Computed values

DFT-r2SCAN predicts that a pair made of an O vacancy and an In dopant on a Ga site in β-gallium(III) oxide [C2/m] (defect charge 0, 3-fold O site (O–Ga 1.84–1.94 Å) and 4-fold Ga site (Ga–O 1.84–1.87 Å)) (remark: such values missed their lab check, which had only other elements) has an initial-state Ga 2p BE shift vs. pristine bulk (one atom, 2.1 Å from defect center) of 0.18 eV, an initial-state Ga 2p BE shift vs. pristine bulk (one atom, 2.6 Å from defect center) of 0.56 eV and an initial-state Ga 2p BE shift vs. pristine bulk (one atom, 3.3 Å from defect center) of -0.16 eV.
DFT-r2SCAN predicts that a pair made of the Ga self-interstitial and a P dopant on a N site in alpha-gallium nitride (charge state +3) (remark: such values missed their lab check, which had only other elements) has an initial-state E_B(defective) − E_B(pristine) for Ga 2p, averaged over 2 atoms 3.6 Å from the defect center of 1.54 eV.